{"formula": "an O vacancy in amorphous InGaZnO4 of low density (4.75 g/cm³)", "case": "168-atom sample no. 2, Fermi level at the conduction band minimum, against ½O2", "xc": "r²SCAN", "remark": "a learned potential made the glass; not checked against measurements", "E_f + Em (lowest formation energy, long-range migration barrier), q = +2 [eV]": 4.47}